DFT results

Compound; Space group; Theory; Result
Al3 In2 Rh1 Y3; No. 189; r²SCAN; "minimum rhodium–aluminum bond distance d_min 2.72 Å; minimum yttrium–rhodium bond distance d_min 2.86 Å; minimum indium–aluminum bond distance d_min 2.87 Å"
Au2 La5 Ni1; No. 55; r²SCAN; ρλ along the worst axis 37.2 ×10⁻¹⁶ Ω m²
Ba1 Mg2 Sn2; No. 139; r²SCAN; "N_5d(EF) of Ba in states/(eV·Ba atom) 0.30; N_5s(EF) of Sn in states/(eV·Sn atom) 0.034; N_5p(EF) of Sn in states/(eV·Sn atom) 0.25"
Au4 Fe1 Pd5; No. 123; r²SCAN; net spin moment 0.00 Bohr magnetons per atom
Al8 La3 Sr1; No. 156; r²SCAN; "Vzz(Sr) 0.93 ×10²¹ V/m²; η of the EFG at Sr 0.00; unsigned quadrupole coupling constant (QCC) of Sr 6.83 MHz; highest nuclear quadrupole resonance frequency of strontium 1.14 MHz"
L12 TaRh3; -; r²SCAN; minimum tantalum–rhodium bond distance d_min 2.73 Å
Ba3 Cu3 O12 Sc4; No. 140; r2SCAN+U; "E_above_hull 0.0 meV/atom; ρ_calc 5.44 g/cm3"
Eu1 O12 P4 Rb1; No. 14; r²SCAN; bulk modulus 58 GPa